* PSF3 (Pmn21), external pressure of 8 GPa: HSE06+D3 unit cell dimension a 5.781 Å, length of lattice vector b 5.486 Å, unit-cell edge length c 4.330 Å, theoretical density 2.903 g/cm³, mean NN distance 1.592 Å, shortest center-to-vertex distance in the S coordination polyhedron 1.845 Å
* CrSCl (Pmmn): LDA (VWN)+U total magnetic moment per atom 1.00 Bohr magnetons per atom
* Ti2ZnN (P63/mmc): r2SCAN+rVV10 DOS near E_F (about ±0.2 eV) 0.492 states/eV per atom
* Ga5AsSe4 (Immm): DFT (r2SCAN) formation energy per atom -0.36 eV/atom